Germanium atoms randomly occupying aluminum lattice sites in cubic Al (aluminum) in No. 225 (concentration of 12.0 per 100 host sites, no thermal vibrations, isotropic average) was studied in r²SCAN + Kubo-Greenwood on PBEsol geometries, where its ρ$_{0}$ equals 7.3 uOhm cm and its ratio of residual resistivity ρ$_{0}$ to defect content equals 0.61 μΩ cm per % of sites.